Simulation summary

α-cristobalite SiO2(101) with 4.9 single silanols per nm², reaction O-SiMeCl2* + NH3 → O-SiMeCl(NH2)* + HCl (co-reactant's ligand exchange; following O-H* + SiMeCl3 → O-SiMeCl2* + HCl; the grafted Si is bonded to one O of the surface), 1.63 nm² cell by transition-state theory on HSE06-D3(BJ)//r2SCAN+rVV10 with a ωB97M-V cluster correction (remark: r2SCAN+rVV10 missed its lab check on barriers; the products lie above the transition state; this method's largest rise lies between other states) -> log10 of the gas-surface reaction rate per available site (s⁻¹) at a reactant partial pressure of 1 Torr and 100 °C -1.7, log10 of the gas-surface reaction rate per available site (s⁻¹) at a reactant partial pressure of 1 Torr and 200 °C -1.1, log10 of the gas-surface reaction rate per available site (s⁻¹) at a reactant partial pressure of 1 Torr and 300 °C -0.8, log10 of the gas-surface reaction rate per available site (s⁻¹) at a reactant partial pressure of 1 Torr and 400 °C -0.6, log10(k_f/s⁻¹) at 100 °C starting from the adsorbed pre-reaction complex 0.3, log10(k_f/s⁻¹) at 200 °C starting from the adsorbed pre-reaction complex 2.4
beta-Ga2O3 in C2/m, Ca on Ga's site next to a vacancy of O, on the O site with 3 Ga neighbours at a mean 1.91 Å and the Ga site with 6 O neighbours at a mean 2.00 Å, net spin 1 μB at charge 0 and 0 μB at charge -1, in a metastable form at charge -1 by HISS (remark: one charge is never the lowest (negative U); the host also self-traps holes; such barriers missed their lab check, and real ones can be far lower) -> Marcus-theory energy barrier to hole capture, initial charge -1 1.12 eV
bixbyite In2O3 in Ia-3, C on O's site next to Ga on In's site, in its lowest form at each charge by r2SCAN (remark: the supercell may bias an open shell's anisotropy; not checked against measurements) -> (dE_f/dε_∥)_min over orientations, (001) biaxial strain, tension positive, q = +3, E_F = E_VBM -261 meV/%, largest (most positive) strain derivative of the formation energy among defect orientations, (001) biaxial tension, charge state +3, Fermi level at the valence band maximum -55 meV/%, strain sensitivity of the defect formation energy under [110] uniaxial tensile stress, signed minimum over orientations (q = +3, Fermi level at VBM) -122 meV/%, max. dE_f/dε over orientations (uniaxial stress ∥ [110], tensile ε > 0, q = +3, E_F = E_VBM) 11 meV/%
hexagonal BN, pair made of an Al dopant on a B site and a Be dopant on a B site, at the measured lattice, charge 0, spin 1/2, about C1 symmetry, nucleus: Be with 3 N at 1.54 to 1.59 Å, part of the defect, 1.59 Å from the atom with the most spin by r2SCAN on HSE06 geometries -> isotropic hyperfine coupling constant for ⁹Be 5.92 MHz, dipolar hyperfine coupling constant T of ⁹Be (A∥ = a_iso + 2T) -1.55 MHz, e²qQ/h (⁹Be) 2.21 MHz, local spin population from Voronoi analysis 0.004 electrons
periodic bulk crystal of CuCl2 in C2/m, etch reaction CuCl2(s) + 2 Htfac(g) → Cu(tfac)2(g) + 2 HCl(g) (tfac = trifluoroacetylacetonate) by RPBE//r2SCAN+rVV10 (remark: only r2SCAN+rVV10 has a lab check's verdict) -> ΔE_rxn per atom removed (overall reaction) 0.68 eV
reaction Ru(CH3)Cp(CO)2* + H* → RuCp(CO)2* + CH4* on Ru(0001) precovered with 10.1 H per nm², surface cell area 1.59 nm² by optB88-vdW//rev-vdW-DF2 (remark: the same calculation in rev-vdW-DF2 missed its lab check on clean surfaces' barriers; the search may have missed a lower arrangement of the layer) -> ΔE‡ from the separately adsorbed reactants 1.12 eV
aqueous [In(C2HO4)(H2O)5]²⁺, octahedral, singlet, ligand bound by 1 carboxyl O, protonated at carboxyl O; ligand, in any protonation state: oxalate by ωB97M-V/SMD//B3LYP-D4 with 12 explicit outer waters -> total IAO charge of the explicit outer hydration shell 0.76 e
sinoite (Si2N2O), pair made of a C dopant on a N site and a C dopant on a N site, ground-state configuration in each charge state by r2SCAN (remark: not checked against measurements) -> charge-state -1 relaxation volume, Fermi level pinned to the valence band edge 12.6 Å³, relaxation volume of the defect with charge -1, electron chemical potential at the CBM 2.0 Å³
the reaction AlH(Me-amd)* → AlH* + Me-amd* on Al/Cu-terminated η2-CuAl(001) (axes b < c < a), Me-amd: N,N'-dimethylacetamidinate by rev-vdW-DF2 (remark: this method puts whole depositions too far uphill) -> ΔE_r (each adsorbed species calculated separately) 0.13 eV
monoclinic ZrO2, pair made of a C dopant on an O site and a Mg dopant on a Zr site, q = -2, 3-fold coordinated O site, host O–Zr bond lengths 2.05–2.16 Å by r2SCAN -> QTAIM charge of a single O atom 2.1 Å away from the defect centre -1.41 e, QTAIM charge of a single Zr atom 2.2 Å away from the defect centre 2.52 e, QTAIM charge of a single O atom 2.2 Å away from the defect centre -1.34 e, QTAIM charge of a single Zr atom 2.3 Å away from the defect centre 2.44 e, QTAIM charge of a single O atom 2.5 Å away from the defect centre -1.35 e, QTAIM charge of a single O atom 2.7 Å away from the defect centre -1.35 e
sapphire (Al2O3), Na dopant on an Al site, charge 0, spin 1, about C1 symmetry, nucleus: O with 4 Al at 1.84 to 2.05 Å, 2.77 Å from the atom with the most spin by PBEsol on HSE06 geometries -> isotropic ¹⁷O hyperfine constant A_iso -1.21 MHz, ¹⁷O dipolar hyperfine coupling T (A∥ = a_iso + 2T) -2.25 MHz, eQV_zz/h at the ¹⁷O nucleus 1.48 MHz, local spin population from Voronoi analysis 0.030 electrons
monoclinic HfO2, pair made of a La dopant on a Hf site and a Nb dopant on a Hf site, charge +1, spin 1/2, about C1 symmetry, nucleus: Hf with 7 O at 2.03 to 2.28 Å, 2.21 Å from the atom with the most spin by DD-PBE0 on HSE06 geometries (remark: the isotropic part lacks core polarization) -> ¹⁷⁷Hf isotropic hyperfine parameter a_iso 2.20 MHz, axial part (A∥ − A_iso)/2 of the ¹⁷⁷Hf hyperfine tensor 2.85 MHz